1. Cu (space group Fm-3m), Ar migration by the interstitial mechanism, at rest Ar takes a site of Cu and pushes that atom out, at the highest saddle for diffusion in three dimensions, Ar next to 7 Cu: r²SCAN shortest argon-copper distance 2.15 Å, shortest distance from Ar to any Cu site of the undistorted host lattice 1.47 Å, jump length λ of the argon atom 1.08 Å